DFT results

Pt3Y7 (P6_3mc) | DFT (PBE) | largest atomic magnetic moment 0.15 μ_B | volume magnetization μ0M 0.08 T | abs(P(EF)) 29 % | energy gain of the FM state over the most stable alternative spin configuration 9 meV per magnetic atom